Calculated properties

an Y3ScAg2(110) slab (space group P4/mmm) (7.5 Å film) was studied in GGA-PBEsol, where its electronic density of states near the Fermi level (within about 0.2 eV) equals 1.300 states/eV per atom.
Within r²SCAN, HfIrAl2 (space group Cmcm) is found to have a cell volume per atom of 16.8 Å^3/atom.
A neutral Cd vacancy in Sr2CdAs2 (space group Cmc21) (30-atom cell) was studied in HSE, where its computed largest energy gap near the Fermi level equals 1.246 eV and its computed energy gap between occupied and unoccupied states equals 0.000 eV.
A substitutional In impurity at the Sr site in SrCuO2 (space group Cmcm) (1 in 8) was studied in r²SCAN, where its electronic density of states near the Fermi level (within about 0.4 eV) equals 0.228 states/eV per atom.
Within r²SCAN, Fe2Pd8Al (space group C2/m) is found to have an electronic density of states near the Fermi level (within about 0.4 eV) of 0.575 states/eV per atom, a near-EF spin polarization of -45.77 % and a largest atomic spin magnetic moment of 3.510 μ_B.
Within SG4, La2Ru5Si4 (space group Fmmm) is found to have an electronic density of states near the Fermi level (within about 0.4 eV) of 0.380 states/eV per atom.
A substitutional Zn impurity at the Ga site (site 2 of 2) in InGaAl2Sb4 (space group Amm2) (1 in 4) was studied in LDA, where its computed largest energy gap near the Fermi level equals 0.365 eV and its computed energy gap between occupied and unoccupied states equals 0.000 eV.
Hf2Zr3C2N3 (space group I4/mmm) was studied in N12, where its electronic density of states near the Fermi level (within about 0.2 eV) equals 0.256 states/eV per atom.
Within PBEsol+DMFT, Ta3NbCo12 (space group P-6m2) (remark: doubtful: the result may have an error that comes from the set-up or the analysis) is found to have a largest instantaneous d-shell magnetic moment of 1.733 μ_B.
A substitutional Rh impurity at the Bi site (site 2 of 2) in GeBi4Te7 (space group P-3m1) (1 in 16) was studied in rVV10, where its ΔE_sub equals 0.63 eV.
Within PET-OMat-S (machine-learned potential), an InAlPSb(11-20) slab (space group R3m) (10.5 Å film) is found to have a surface energy per unit area of 0.23 J/m2.
a V3Mo(110) slab (space group Cmcm) (9.8 Å film) was studied in HSE (remark: doubtful: it includes the strain energy of another functional's geometry), where its surface energy per unit area equals 2.99 J/m2.